{"formula": "Hf4TiS10", "sg": "#164", "case": "neutral missing hafnium atom (site 1 of 2), vs. pure elements, 45 atoms/cell", "xc": "TM", "remark": "doubtful: it includes the strain energy of another functional's geometry", "ΔEf [eV]": 7.2}
{"formula": "Sc6Sb5Se", "sg": "#12", "case": "neutral missing antimony atom (site 1 of 3), vs. pure elements, 36 atoms/cell", "xc": "HSE06", "remark": "doubtful: it includes the strain energy of another functional's geometry", "ΔEf [eV]": 3.4}
{"formula": "Cd3Zn5Se8", "sg": "Pmm2", "case": "neutral Zn-on-Cd antisite (site 2 of 3), 32-atom cell, from the pure elements", "xc": "PBEsol", "ΔEf [eV]": -0.2}
{"formula": "YPt3P", "sg": "#6", "case": "neutral native yttrium interstitial, vs. pure elements, 30 atoms/cell", "xc": "GAM", "remark": "doubtful: it includes the strain energy of another functional's geometry", "ΔEf [eV]": 2.2}
{"formula": "Hf5TaRu6", "sg": "Immm", "case": "neutral Hf-on-Ru antisite (next to 6 Hf, 6 Ru and 2 Ta), 24-atom cell, from the pure elements", "xc": "r2SCAN+SOC", "remark": "doubtful: it includes the strain energy of another functional's geometry", "ΔEf [eV]": 2.6}
{"formula": "TlCrC2O6", "sg": "#148", "case": "neutral missing oxygen atom, vs. pure elements, 30 atoms/cell", "xc": "HSE06", "ΔEf [eV]": 4.5}
{"formula": "SrIn2N2", "sg": "#194", "case": "neutral missing indium atom, vs. pure elements, 40 atoms/cell", "xc": "r²SCAN", "ΔEf [eV]": 4.5}
{"formula": "Mg2AsPO7", "sg": "Cm", "case": "neutral O vacancy (site 5 of 5), 55-atom cell, from the pure elements", "xc": "rMS-RPBEl", "remark": "doubtful: it includes the strain energy of another functional's geometry", "ΔEf [eV]": 1.7}
{"formula": "AuBe5-type UNi5", "case": "neutral hydrogen interstitial defect, 24-atom cell, Ni-rich growth conditions", "xc": "r²SCAN", "ΔEf [eV]": 0.0}
{"formula": "Pt4AuCu", "sg": "P4/mmm", "case": "neutral Cu vacancy, 24-atom cell, from the pure elements", "xc": "PBEsol", "ΔEf [eV]": 1.6}
{"formula": "Y4Rh3Bi8", "sg": "#115", "case": "neutral yttrium on the bismuth site (site 2 of 4), vs. pure elements, 30 atoms/cell", "xc": "SevenNet-0 (machine-learned potential)", "ΔEf [eV]": -0.9}
{"formula": "Pt2PdAl", "sg": "#69", "case": "neutral aluminum on the platinum site (12-fold site), vs. pure elements, 32 atoms/cell", "xc": "r²SCAN", "ΔEf [eV]": -1.2}
{"formula": "TaIrCoAl", "sg": "#99", "case": "neutral cobalt on the tantalum site, vs. pure elements, 32 atoms/cell", "xc": "r2SCAN+rVV10", "ΔEf [eV]": 0.9}
{"formula": "ScHf3Ir12", "sg": "#123", "case": "neutral missing iridium atom (site 1 of 5), vs. pure elements, 32 atoms/cell", "xc": "r2SCAN+D3(BJ)-ATM", "ΔEf [eV]": 2.8}
{"formula": "VS2N3Br2", "sg": "#2", "case": "neutral xenon interstitial defect, vs. pure elements, 32 atoms/cell", "xc": "HSE06+D3(BJ)", "remark": "doubtful: it includes the strain energy of another functional's geometry", "ΔEf [eV]": 1.3}
{"formula": "1T-platinum(IV) selenide", "sg": "#164", "case": "neutral nitrogen interstitial defect, 27-atom cell, Se-rich growth conditions", "xc": "r2SCAN+D3(BJ)", "ΔEf [eV]": 3.1}
{"formula": "ScMn2Al5", "sg": "#139", "case": "neutral aluminum on the scandium site, vs. pure elements, 32 atoms/cell", "xc": "WC", "remark": "doubtful: it includes the strain energy of another functional's geometry", "ΔEf [eV]": 2.6}
{"formula": "Pd2AuSn", "sg": "#123", "case": "neutral missing palladium atom (next to 4 Au, 4 Pd and 4 Sn), vs. pure elements, 32 atoms/cell", "xc": "r²SCAN", "ΔEf [eV]": 0.9}
{"formula": "MnS2O6F2", "sg": "P-3", "case": "neutral Mn-on-S antisite, 33-atom cell, from the pure elements", "xc": "r2SCAN+rVV10", "remark": "doubtful", "ΔEf [eV]": 0.6}
{"formula": "Zn8SSe4Te3", "sg": "#6", "case": "neutral missing zinc atom (site 6 of 8), vs. pure elements, 32 atoms/cell", "xc": "HSE06", "remark": "doubtful: it includes the strain energy of another functional's geometry", "ΔEf [eV]": 3.9}
{"formula": "Pt2STe3", "case": "neutral missing sulfur atom in a sheet, vs. pure elements, 36 atoms/cell", "xc": "HSE06", "ΔEf [eV]": 1.6}
{"formula": "BaPdAgSb2", "sg": "#129", "case": "neutral missing barium atom, vs. pure elements, 30 atoms/cell", "xc": "r2SCAN+SOC", "remark": "doubtful: it includes the strain energy of another functional's geometry", "ΔEf [eV]": 4.3}
{"formula": "Ti8AlC4", "sg": "#12", "case": "neutral native carbon interstitial, vs. pure elements, 26 atoms/cell", "xc": "r2SCAN+D3(BJ)", "remark": "doubtful: it includes the strain energy of another functional's geometry", "ΔEf [eV]": -1.0}
{"formula": "Ba2Pt3CuGe4", "sg": "#115", "case": "neutral germanium on the platinum site (5-fold site), vs. pure elements, 30 atoms/cell", "xc": "HSE06", "remark": "doubtful: it includes the strain energy of another functional's geometry", "ΔEf [eV]": 1.0}